First-principles data

compound; symmetry; theory; remark; E_form [eV atom⁻¹]
orthorhombic SrMgPt2Ga4; Amm2; OFR2; doubtful: it includes the strain energy of another functional's geometry; -0.6
monoclinic Sr4BrCl7; Pm; DFT (LDA); -; -2.8
orthorhombic NbSi; Cmcm; rev-vdW-DF2; doubtful: it includes the strain energy of another functional's geometry; -0.5
tetragonal MgNi2P2; I4/mmm; PET-OMat-S (machine-learned potential); -; -0.6
monoclinic AlIn2GaPSb3; Pm; DFT-r2SCAN; -; -0.2
Pt10SnGe; P-1; AM05; doubtful: it includes the strain energy of another functional's geometry; -0.2
orthorhombic WRuIr2; Cmcm; BLYP; doubtful: it includes the strain energy of another functional's geometry; -0.2
tetragonal Cu2Sn; P4/nmm; PET-OMat-S (machine-learned potential); -; 0.0
tetragonal TaTiZnGa; I-4m2; PET-MAD-S 1.6 (machine-learned potential); -; -0.3
MgLiCuSnSe4; I-4; DFT-r2SCAN; -; -0.9
monoclinic LaSc2In3Te6; Cm; DFT-HSE06; -; -1.1
orthorhombic PbCdSn2Te3Se; Pmmm; DFT-PBEsol; -; -0.3